Computed values

Calculations on a zinc-for-aluminum substitution paired with an yttrium-for-aluminum substitution (Zn(Al)–Y(Al)) in AlN (charge +1, spin 1, about C1 symmetry, nucleus: Y with 5 N at 2.14 to 2.86 Å, part of the defect, 2.18 Å from the atom with the most spin) with r2SCAN on HSE06 geometries (remark: the isotropic part lacks core polarization) yield a ⁸⁹Y Fermi contact coupling a_iso of -7.56 MHz and an Y-89 axial HFCC b (A∥ = a_iso + 2b) of -5.30 MHz.
With hybrid DFT (HSE06), we obtain for a calcium-for-yttrium substitution paired with an aluminum-for-yttrium substitution (Ca(Y)–Al(Y)) in cubic Y2O3 (charge 0, spin 1/2, on the Y site with 6 O at a mean 2.28 Å and the Y site with 6 O at a mean 2.28 Å, about C1 symmetry, nucleus: Y with 6 O at 2.22 to 2.40 Å, 2.22 Å from the atom with the most spin) (remark: a lower, rearranged state exists; the isotropic part lacks core polarization) a ⁸⁹Y Fermi contact coupling a_iso of 9.35 MHz and an Y-89 axial HFCC b (A∥ = a_iso + 2b) of 0.22 MHz.
Calculations on W on Hf's site next to Y on Hf's site in HfZrO4 in Pc (polar orthorhombic phase, Hf and Zr in alternate (001) planes, charge 0, spin 1/2, about C1 symmetry, nucleus: Y with 7 O at 2.15 to 2.36 Å, part of the defect, 3.8 Å from the atom with the most spin) with DD-PBE0 on HSE06 geometries (remark: hardly checked against measurements for such a metal; the isotropic part lacks core polarization) yield a ⁸⁹Y Fermi contact coupling a_iso of -0.03 MHz and an Y-89 axial HFCC b (A∥ = a_iso + 2b) of -0.06 MHz.
With DD-PBE0 on HSE06 geometries, we obtain for an yttrium-for-hafnium substitution paired with a lutetium-for-hafnium substitution (Y(Hf)–Lu(Hf)) in monoclinic HfO2 (charge -1, spin 1/2, about C1 symmetry, nucleus: Y with 7 O at 2.17 to 2.34 Å, part of the defect, 2.34 Å from the atom with the most spin) (remark: this charge is never the stable one; the isotropic part lacks core polarization) a ⁸⁹Y Fermi contact coupling a_iso of 3.90 MHz and an Y-89 axial HFCC b (A∥ = a_iso + 2b) of 0.14 MHz.
Calculations on Y on Ge's site in α-quartz GeO2 in P3121 (charge +1, spin 1, about C1 symmetry, nucleus: Y with 7 O at 2.01 to 2.87 Å, part of the defect, 3.27 Å from the atom with the most spin) with hybrid DFT (HSE06) (remark: a lower, rearranged state exists; the ground state is unsure; the isotropic part lacks core polarization) yield a ⁸⁹Y Fermi contact coupling a_iso of 2.79 MHz and an Y-89 axial HFCC b (A∥ = a_iso + 2b) of 0.06 MHz.
With PBEsol on HSE06 geometries, we obtain for an yttrium-for-zirconium substitution paired with a fluorine-for-oxygen substitution (Y(Zr)–F(O)) in monoclinic ZrO2 (charge +1, spin 1/2, on the O site with 3 Zr at a mean 2.09 Å, about C1 symmetry, nucleus: Y with 6 O at 2.17 to 2.40 Å and 1 F at 2.23 Å, part of the defect, 2.4 Å from the atom with the most spin) (remark: the isotropic part lacks core polarization) a ⁸⁹Y Fermi contact coupling a_iso of 1.54 MHz and an Y-89 axial HFCC b (A∥ = a_iso + 2b) of -0.36 MHz.